DFT results

AuAsS in Cm
functional: r²SCAN+D3(BJ)
S-site bond length averaged over the 7 nearest neighbours: 2.880 angstrom